GGA-PBE gives a (100)-oriented orthorhombic HfO<sub>2</sub> surface (Pca2<sub>1</sub>, No. 29) (film thickness 5.2 Å) an electron affinity (EA) of 3.13 eV. In the lab, HfO2 (phase not stated) shows an electron affinity of 2.5 eV.
GGA-PBEsol gives a (010)-oriented orthorhombic Nb<sub>2</sub>O<sub>5</sub> surface (Pmmn, No. 59) (film thickness 12.8 Å) an electron affinity (EA) of 4.51 eV. In the lab, Nb2O5 (phase not stated) shows an electron affinity of 4.33 eV.
MS2 predicts that hexagonal VGeH (P-6m2, No. 187) has a DOS near E<sub>F</sub> (about ±0.4 eV) of 0.405 states/eV per atom.
HSE06@PBE gives a (11-20)-oriented trigonal Al<sub>2</sub>PSb surface (P3m1, No. 156) (film thickness 18.4 Å) an IP of 4.93 eV.